Simulation summary

We ran r2SCAN+rVV10 on a slab model of the tetragonal Hf0.5Zr0.5O2 (001) surface (P42/nmc, free-standing, 6 cation layers) (indices in the a, b, c = 3.6, 3.6, 5.2 Å setting, Hf/Zr alternating plane by plane, after adsorption of 2 H2O per side per 26 Å² cell) (remark: this method missed its lab check; it may have no barrier to the lower form; only metastable) and found that its E_surf (mean of both faces, relative to the crystal and free H2O at 0 K) is -0.11 J m⁻² and its mean H2O uptake energy per molecule, relative to the adsorbate-free film (negative if downhill) is -1.450 eV.
When an unsupported 4-cation-layer (111) slab cleaved from ferroelectric o-HfO2 (Pca21) (polarization along c, 1 F⁻ adsorbed on the positive surface and 1 O replaced by F on the negative surface per 45 Å² cell) is calculated with LDA on r2SCAN+rVV10 geometries (remark: not checked against measurements), the E_surf (mean of both faces, relative to the crystal and free HF and H2O at 0 K) is 1.04 J m⁻², the ΔE vs. bulk m-phase (P21/c) and free HF and H2O at 0 K is 412.5 meV per cation, the parent-crystal ΔE vs. bulk monoclinic (P21/c) is 48.6 meV per cation, the reaction energy per pair of surface charges added to the bare film, consuming HF and releasing H2O (negative = favorable) is -3.331 eV and the vacuum level offset ΔE_vac (positive polar face minus negative polar face) is 0.51 eV.